Computed values

GGA-PBEsol run on Ag3 As1 Ca3 P2 in P-62m (remark: doubtful) finished: ⟨ε∞⟩ = 24.35, long-wavelength index of refraction (isotropic average) = 4.934
PBE+D3(BJ) run on Si2CGe in P3m1, (11-20) surface, 8.6 Å film finished: density of electronic states g(E) within roughly 0.2 eV on either side of the Fermi level = 0.178 states/eV per atom